1. MgLaAgSi$_2$ in I$\bar{4}$m2, neutral Ag vacancy (V$_{\mathrm{Ag}}$), supercell size: 25 atoms: MVS density of electronic states g(E) within roughly 0.4 eV on either side of the Fermi level 0.327 states/eV per atom
2. CoNi$_2$Cu(110) surface in P4/mmm, 3.5-Å-thick slab: DFT (PBEsol) magnetization M 0.79 Bohr magnetons per atom
3. Zn$_2$V$_3$O$_8$ in C2/m, neutral antisite vanadium on the Zn sublattice, supercell size: 26 atoms: DFT (r2SCAN) mean radial displacement of the defect's first coordination shell (positive outward) -0.128 angstrom, greatest distance moved by any host atom 0.159 angstrom
4. niobyl arsenate in P4/n, Ta replacing Nb (Ta$_{\mathrm{Nb}}$), 1 out of 8: hybrid DFT (HSE06) (remark: doubtful: the cell isn't fully relaxed) calculated maximum gap around the Fermi energy 5.157 eV, calculated E$_{gap}$ (HOMO-LUMO) 5.157 eV
5. Nb$_2$VSi$_2$ in P4/mbm, neutral C at an interstitial site (C$_{\mathrm{i}}$), supercell size: 30 atoms: hybrid DFT (HSE06) density of electronic states g(E) within roughly 0.4 eV on either side of the Fermi level 0.474 states/eV per atom
6. PtPdIn in C2/m, (010) surface, 4.1 Å film: r²SCAN+SOC (remark: doubtful: it includes the strain energy of another functional's geometry) surface formation energy 1.45 J/m2
7. Zr$_2$Mo$_3$Ir in P6$_3$/mmc: PET-OMAD-S (machine-learned potential) average volume per atom 17.3 A^3/atom
8. Nb$_3$IrPt$_2$(101) surface in P4/mmm, 10.9-Å-thick slab: hybrid DFT (HSE06) calculated band-gap energy 0.00 eV
9. Ba$_2$F$_2$BrI in P4mm, neutral F self-interstitial (F$_{\mathrm{i}}$), supercell size: 24 atoms: DFT (r2SCAN) calculated maximum gap around the Fermi energy 3.882 eV, calculated E$_{gap}$ (HOMO-LUMO) 0.000 eV
10. V3Mn2Al2 in R-3m: DFT (PBEsol) incompressibility 192 GPa
11. LaFeSi$_3$ in I4mm, neutral La vacancy (V$_{\mathrm{La}}$), supercell size: 25 atoms: WC (remark: doubtful: the average over energy may be far from the value at the Fermi level itself, and can even change the other way) density of electronic states g(E) within roughly 0.4 eV on either side of the Fermi level 0.570 states/eV per atom
12. MnFe8 in I4/mmm, (110) surface, 17.7 Å film: MACE-MPA-0 (machine-learned potential) surface formation energy 2.50 J/m2